Computed values

Compound; Case; Functional; Remark; Equilibrium charge state for EF = E_VBM of a-InGaZnO4 [e]; Thermodynamically stable charge state for EF at the a-InGaZnO4 CBM [e]
extra O atom at an interstitial site near the amorphous SiO2/amorphous InGaZnO4 interface; 6.2 Å into the amorphous InGaZnO4 from interface 2, bonded to 1 In + 1 O + 1 Zn at charge +2, bonded to 2 Ga + 1 In + 1 Zn at charge -2; HISS; "one site in one model; shallow levels aren't counted; includes a wider rearrangement of the stack; the defect moves or rebonds away from this site; its depth differs with its charge"; 2; -2